First-principles data

crystal, symmetry, functional, remark, result
Cr2IrAl2B2, Cmmm, DFT-r2SCAN, -, interband ε2 (3 eV) 15; interband ε2 (5 eV) 11
Mo₂WTe₂Se₄, "P3m1, trigonal", r²SCAN + SOC, -, valence spin splitting 190 meV; conduction spin splitting 19 meV
Sc₆Sb₂As₃Te, "C2/m, monoclinic", DFT-r2SCAN, -, elastic constant (C46) -8.2 GPa
LaNiPdGe2, P4/nmm, DFT-r2SCAN, -, reflectance (450 nm) 38 %; reflectance (550 nm) 49 %; reflectance (633 nm) 47 %; reflectance (650 nm) 48 %
Ta₅Zr, "Cmmm, orthorhombic", DFT-r2SCAN, -, mean Bader charge (Zr) 0.96 e; mean Bader charge (Ta) -0.19 e
C₆H₆N₂O₈U, "Pc, monoclinic", r²SCAN+rVV10, -, field gradient Vzz (U) 109 ×10²¹ V/m²; field gradient's asymmetry (U) 0.30
TlBCl₄, "P4̄2₁c, tetragonal", r²SCAN+rVV10 shifted to the HSE06 gap, -, refractive index at 589 nm (across c) 1.84; refractive index at 589 nm (along c) 1.87
Fe₅MnTa₂B₂, "P4/mbm, tetragonal", DFT-r2SCAN, -, mean Bader charge (Ta) 1.30 e; mean Bader charge (Mn) 0.27 e; mean Bader charge (Fe) -0.24 e; mean Bader charge (B) -0.83 e
CuNbGeSi, "P4/nmm, tetragonal", DFT-r2SCAN, -, field gradient Vzz (Nb) -3.24 ×10²¹ V/m²; field gradient's asymmetry (Nb) 0.00; quadrupole coupling size (Nb) 25.1 MHz; highest NQR line (Nb) 4.18 MHz; field gradient Vzz (Cu) 2.47 ×10²¹ V/m²; field gradient's asymmetry (Cu) 0.00
Cu2Ge, Pnma, DFT-r2SCAN, -, nearest neighbours (Cu–Ge) 2.47 Å
BaMgS2, P21/c, r²SCAN+rVV10, -, mean Bader basin volume (Ba) 26.7 Å³; mean Bader basin volume (Mg) 6.1 Å³; mean Bader basin volume (S) 34.3 Å³
CsAgScCl5, C2/c, r²SCAN+rVV10, -, volume 28.7 Å³ per atom
IrCoZr₃, "C2/m, monoclinic", DFT-r2SCAN, -, states at the Fermi level per eV per atom of its element (Zr 4d) 0.92; states at the Fermi level per eV per atom of its element (Co 3d) 0.63; states at the Fermi level per eV per atom of its element (Ir 5d) 0.27
Ti₂PSe₂, "R3̄m, rhombohedral", r²SCAN+rVV10, "metallic, and in good metals electrons carry most of the heat", bulk over shear modulus 1.58; longitudinal sound speed 4.48 km/s; transverse sound speed 2.62 km/s; mean sound speed 2.91 km/s; Debye temperature 324 K; minimum lattice thermal conductivity 0.76 W/(m K)
W₅Nb₃, "Im3̄m, cubic", DFT-r2SCAN, -, "electrons per atom (filled shells, Nb 4d) 4.3; band centre from the Fermi level (filled shells, Nb 4d) -2.30 eV; electrons per atom (filled shells, W 5d) 4.9; band centre from the Fermi level (filled shells, W 5d) -2.29 eV"
NbCs₃OS₃, "R3m, rhombohedral", r²SCAN + SOC, -, valence spin splitting 0.00 meV; conduction spin splitting 0.00 meV
Al₂Ga₂GeO₈, "C2/m, monoclinic", DFT-r2SCAN, -, gap slope with pressure 48.2 meV/GPa; calculated gap slope with log volume -8.29 eV; calculated least direct gap slope with log volume -8.55 eV; hydrostatic bulk modulus 172 GPa
Au₂Pd₂Ca₃Ge₄, "Immm, orthorhombic", DFT-r2SCAN, -, absorption of a small sphere in water (400 to 700 nm) 25 μm²/μm³; absorption of a small sphere in water (700 to 1350 nm) 10 μm²/μm³
Y₅PbTe₄, "I4/m, tetragonal", r²SCAN+rVV10, -, width of hyperbolic range 0.00 eV; mean interband ε2 from 800 to 2500 nm 4.0
MgSr₂SbAs, "Cmc2₁, orthorhombic", r²SCAN+rVV10, -, hole mass (along a) 0.28 m_e; hole mass (along c) 1.8 m_e; hole mass (along b) 1.8 m_e
Bi₂Ba₃Sb₄, "C2/m, monoclinic", r²SCAN+rVV10, -, mean Bader charge (Ba) 1.30 e; mean Bader charge (Bi) -0.54 e; mean Bader charge (Sb) -0.71 e
Re₃Ba₄NaO₁₂, "Im3̄m, cubic", r²SCAN + SOC, -, valence spin splitting 0.00 meV; valence spin splitting coefficient α 0.00 eV Å; conduction spin splitting 0.00 meV; conduction spin splitting coefficient α 0.00 eV Å
C15H12N4O4S, P-1, r²SCAN+rVV10, -, nearest neighbours (H–N) 1.03 Å; nearest neighbours (C–H) 1.08 Å; nearest neighbours (H–O) 1.12 Å; nearest neighbours (C–O) 1.23 Å; nearest neighbours (O–N) 1.23 Å; nearest neighbours (C–N) 1.33 Å
Cu₃RhCa₄, "Pmm2, orthorhombic", DFT-r2SCAN, -, states at the Fermi level 0.52 per eV per atom